Simulation summary

Task: estimate the r2SCAN result for MnPd3Ga2 (P2/m).
Answer: Mn 3d partial density of states at the Fermi level per eV per Mn atom 0.20, Pd 4d partial density of states at the Fermi level per eV per Pd atom 0.21, Ga 4s partial density of states at the Fermi level per eV per Ga atom 0.070 and Ga 4p partial density of states at the Fermi level per eV per Ga atom 0.30

Q: What does r2SCAN give for ScNi6Ge6 (Immm)?
A: The Sc 3d partial density of states at the Fermi level per eV per Sc atom is 0.51, the Ni 3d partial density of states at the Fermi level per eV per Ni atom is 0.36, the Ge 4s partial density of states at the Fermi level per eV per Ge atom is 0.020 and the Ge 4p partial density of states at the Fermi level per eV per Ge atom is 0.15.